Calculated properties

SiO adsorbed on Si-terminated NiSi2(111) by rev-vdW-DF2 -> change in zero-point energy upon adsorption 0.05 eV, net atoms-in-molecules (AIM) charge of the adsorbate -0.71 e, adsorbate-induced work function change, one adsorbate per 1.15 nm² 0.19 eV, highest unscaled harmonic adsorbate frequency ω_max 649 cm^-1
a-InGaZnO4 model prepared by cooling at 3 K/ps, In atom (neighbours O at 2.10, 2.12, 2.14, 2.16, 2.20 and 2.49 Å; nearest metal Ga at 3.34 Å; 2.63 Å from the defect) at interstitial H (charge +1; as a hydroxyl; nearest metals Zn at 2.4 Å, Zn at 2.5 Å, In at 2.6 Å, In at 2.8 Å and Ga at 3.3 Å) by DFT (r2SCAN) (remark: such values missed their lab check, which had only other elements; a learned potential made the glass) -> ¹¹⁵In NMR quadrupolar coupling parameter C_Q 259 MHz, EFG asymmetry parameter η 0.41
cyclo[CH2CH2CH2CH2CH2CH2] surface species on molybdenum (110) by rev-vdW-DF2 (remark: this method missed its lab check on binding energies) -> harmonic-oscillator adsorption free energy at 10 Pa, 200 °C 0.43 eV, harmonic-oscillator adsorption free energy at 10 Pa, 300 °C 0.65 eV, harmonic-oscillator adsorption free energy at 10 Pa, 400 °C 0.87 eV
Σ41 (338)[1-10] symmetric tilt grain boundary in bcc Nb by DFT (r2SCAN) (remark: not checked against measurements; may depend on the cell's size) -> separation energy per unit area with respect to the crystal's relaxed free surfaces 4.17 J/m2
dissociative attachment process e + GaOI → O + GaI⁻ in the gas phase by r2SCAN-D4//ωB97X-D3(BJ) (remark: not checked against measurements) -> thermodynamic energy threshold E_thr at 0 K 2.81 eV
gas-phase ion-pair formation e⁻ + GaMe2(NH3) → GaMe2⁻ + NH3⁺ + e⁻ by PBE0-D3(BJ)//ωB97X-D3(BJ) (remark: not checked against measurements) -> thermodynamic energy threshold E_thr at 0 K 9.69 eV
bixbyite indium sesquioxide, O_i–Si_In complex, charge 0, spin 1/2, on the In site with 6 O at a mean 2.19 Å, about C1 symmetry, nucleus: O with 4 In at 2.14 to 2.28 Å, 2.6 Å from the atom with the most spin by hybrid DFT (HSE06) (remark: this charge is never the stable one) -> principal component of A(¹⁷O) with the smallest absolute value -3.22 MHz, intermediate-magnitude principal value of the ¹⁷O hyperfine tensor -3.42 MHz, oxygen-17 hyperfine interaction tensor eigenvalue farthest from zero -18.9 MHz, A_iso^core(¹⁷O) 4.07 MHz
Sr2Rh [#225], r2SCAN structure by r2SCAN + Boltzmann transport with a constant relaxation time (remark: this method missed its lab check on Hall coefficients for a constant mean free path; the lattice has imaginary phonons at 295 K in one or more functionals) -> normal Hall coefficient at 295 K (low field, negative for n-type conduction) -2.79 ×10⁻¹⁰ m³/C